With r2SCAN, we obtain for Rh4Pt5Zn intermetallic (P4/mmm) a logarithmic derivative of the magnetic moment with respect to volume of 5.87 and a hydrostatic bulk modulus of 248 GPa.

Calculations on Ba2Zn3In5 intermetallic (Ibam) with r2SCAN yield an average atomic basin volume of barium from Bader analysis of 28.4 Å3, an average atomic basin volume of zinc from Bader analysis of 21.9 Å3 and an average atomic basin volume of indium from Bader analysis of 28.4 Å3.

With r²SCAN+U, we obtain for the radium neptunium americium oxide Ra2NpAmO6 (P-1) a largest on-site spin moment (sphere-integrated) of 5.21 μB.

With r2SCAN, we obtain for Ca6In5Ge (Cmmm) an electronic DOS at the Fermi energy of 0.40 per eV per atom.

With r2SCAN, we obtain for the potassium copper americium sulfide KCuAm2S4 (Cmcm) an average net Bader charge per K atom of 0.83 e, an average net Bader charge per Cu atom of 0.50 e, an average net Bader charge per Am atom of 1.68 e and an average net Bader charge per S atom of -1.17 e.

Calculations on the sodium nickel scandium oxide Na3Ni2ScO6 (C2/m) with r²SCAN+U shifted to the HSE06 gap yield a refractive index n (λ → ∞) of 2.13, an electronic dielectric constant of 4.54, a 589 nm refractive index of 2.31, a long-wavelength refractive-index anisotropy of 0.468, an optical anisotropy Δn (589 nm) of 0.640 and an E_onset (direct absorption, α = 1/μm) of 2.39 eV.

With r2SCAN, we obtain for Sr4NiZn3 intermetallic (Pmm2) a bandwidth of hyperbolic dispersion of 0.00 eV and a mean interband ε″ (800–2500 nm) of 32.

Calculations on BiSbS3 (C2/m) with r²SCAN+rVV10 yield a modulus of the antimony nuclear quadrupole coupling e²Qq/h of 204 MHz and a max. NQR freq. (Sb) of 60.9 MHz.

Calculations on YZr2Rh intermetallic (Immm) with r2SCAN yield an average net Bader charge per Y atom of 1.43 e, an average net Bader charge per Zr atom of 0.42 e and an average net Bader charge per Rh atom of -2.28 e.

With r2SCAN, we obtain for CePtZn (Pnma) a calculated band gap with SOC of 0.00 eV.

With r2SCAN, we obtain for Y3NbRu4 (P4/mmm) an average net Bader charge per Y atom of 1.50 e, an average net Bader charge per Nb atom of 1.24 e and an average net Bader charge per Ru atom of -1.43 e.

Calculations on MnSbO2At (P21/m) with r²SCAN+rVV10 yield an average atomic basin volume of manganese from Bader analysis of 12.7 Å3, an average atomic basin volume of antimony from Bader analysis of 19.9 Å3, an average atomic basin volume of oxygen from Bader analysis of 14.2 Å3 and an average atomic basin volume of astatine from Bader analysis of 47.3 Å3.

Calculations on C20H14MnO10 (P-1) with r²SCAN+rVV10 yield a saturation magnetic polarisation J_s of 0.14 T.

Calculations on BaCuAl intermetallic (Pnma) with r2SCAN yield an ε_1 at 633 nm of -3.8 and a dielectric loss factor ε″ at 633 nm wavelength of 24.

Calculations on the lithium chromium zirconium sulfide LiCrZrS4 (Imma) with HSE06 yield a calculated band gap of 1.91 eV.

With r²SCAN+U+rVV10, we obtain for the rubidium potassium iron bromide Rb3K3FeBr8 (C2/m) an electron effective mass m* of 40.00 m_0.

Calculations on Zn2PdCl6 (C2/c) with r²SCAN+rVV10 yield a Zn 3d orbital occupancy per atom of 10, a zinc 3d band centre (filled states only, valence band top at zero) of -5.78 eV, a Pd 4d orbital occupancy per atom of 8.8, a palladium 4d band centre (filled states only, valence band top at zero) of -1.45 eV, a Cl 3p orbital occupancy per atom of 5.5 and a chlorine 3p band centre (filled states only, valence band top at zero) of -2.55 eV.

Calculations on ZrTiNi2 (P21/m) with r2SCAN yield an elastic stiffness C11 of 209 GPa, an elastic stiffness C12 of 124 GPa, an elastic stiffness C13 of 127 GPa, an elastic stiffness C22 of 228 GPa, an elastic stiffness C23 of 137 GPa and an elastic stiffness C33 of 184 GPa.

With r2SCAN, we obtain for the neptunium molybdenum carbide NpMoC2 (Pnma) an E_f of -0.33 eV atom⁻¹.

Calculations on Ni3Zn intermetallic (Pmmn) with r2SCAN yield an imaginary dielectric function ε_2 (interband only) at 0.5 eV of 72, an imaginary dielectric function ε_2 (interband only) at 0.75 eV of 53, an imaginary dielectric function ε_2 (interband only) at 1 eV of 46, an imaginary dielectric function ε_2 (interband only) at 1.25 eV of 35, an imaginary dielectric function ε_2 (interband only) at 1.5 eV of 28 and an imaginary dielectric function ε_2 (interband only) at 2 eV of 18.

With r2SCAN, we obtain for Nb6MoIr intermetallic (Amm2) an ω_p of 5.63 eV, an rms band velocity at the Fermi level of 6.40 ×10⁵ m/s, a λ × ρ_0 of 10.6 ×10⁻¹⁶ Ω m², a lowest Drude plasma frequency of 5.17 eV, a highest plasma frequency ω_p in any direction of 6.20 eV and a ρ_0λ along the best axis of 9.03 ×10⁻¹⁶ Ω m².

With r²SCAN+rVV10 shifted to the HSE06 gap, we obtain for C4H4B2N20 (P-1) a refractive index at 589 nm in a direction 37° from the b axis of 1.84, a refractive index (589 nm, nearly ⊥ bc plane) of 1.96 and a refractive index at 589 nm at 13° to the c axis of 2.02.

With r2SCAN, we obtain for La3Au8Ga3 (C2/m) an average atomic basin volume of lanthanum from Bader analysis of 21.1 Å3, an average atomic basin volume of gold from Bader analysis of 23.6 Å3 and an average atomic basin volume of gallium from Bader analysis of 14.8 Å3.

Calculations on the strontium manganese nitride Sr4MnN4 (P-1) with r2SCAN yield a density of 4.45 g/cm^3.

Calculations on the hafnium nickel germanide HfNi9Ge2 (P4/mmm) with r2SCAN yield an imaginary dielectric function ε_2 (interband only) at 0.5 eV of 37, an imaginary dielectric function ε_2 (interband only) at 0.75 eV of 48, an imaginary dielectric function ε_2 (interband only) at 1 eV of 59, an imaginary dielectric function ε_2 (interband only) at 1.25 eV of 50, an imaginary dielectric function ε_2 (interband only) at 1.5 eV of 53 and an imaginary dielectric function ε_2 (interband only) at 2 eV of 25.

With r²SCAN shifted to the HSE06 gap, we obtain for the gadolinium sulfide Gd10S19 (P42/n) a calculated absorption onset relative to the band gap of 0.94 eV, an E_onset (direct absorption, α = 10/μm) of 2.40 eV, an α at 589 nm (direct transitions only) of 0.36 per μm and an ideal solar cell efficiency η (thickness L = 0.5 μm, direct absorption) of 11.0 %.

Calculations on Ca4Pd2Au5 (P2/m) with r2SCAN yield a N(E_F) including spin-orbit coupling of 0.29 per eV per atom.

Calculations on the barium zirconium sulfide Ba2ZrS4 (P21/m) with HSE06 yield a calculated smallest direct band-gap energy E_g,dir of 3.30 eV and a calculated band gap with SOC of 3.30 eV.

With r2SCAN, we obtain for ordered TiMnIrGa0.5Al0.5 (C222) a largest on-site spin moment (sphere-integrated) of 3.66 μB and a total energy of the lowest non-AM ordering minus that of the lowest AM ordering of -18 meV per magnetic atom.

With r2SCAN, we obtain for Zr6PdIn (Pm-3) a logarithmic derivative of the magnetic moment with respect to volume of 8.54 and a hydrostatic bulk modulus of 108 GPa.

With r2SCAN, we obtain for Sr2Rh2Sb (C2/c) an elastic stiffness C11 of 113 GPa, an elastic stiffness C12 of 45.1 GPa, an elastic stiffness C13 of 59.5 GPa, an elastic stiffness C22 of 94.7 GPa, an elastic stiffness C23 of 47.1 GPa and an elastic stiffness C33 of 121 GPa.

With r²SCAN+rVV10, we obtain for KBiGeS3 (P21/m) an electron effective mass m* of 0.43 m_0.